Computed values

Q: What does rev-vdW-DF2 give for a freestanding sheet of SnSb₂S₂Te₂ (R3m) (1 layer) (remark: doubtful)?
A: The EA is 4.32 eV.

Task: estimate the HSE06@PBE result for a freestanding sheet of Ge₂SeTe (P2₁/m) (1 layer).
Answer: EA 3.47 eV

Task: estimate the DFT (PBEsol) result for a freestanding sheet of Ga₂InTe₃.
Answer: EA 3.83 eV

Task: estimate the HSE06@PBE result for a freestanding sheet of 3R-moly disulfide (2 layers) (remark: doubtful).
Answer: EA 3.77 eV
In experiments on MoS2 (P63/mmc), the electron affinity is 4 eV.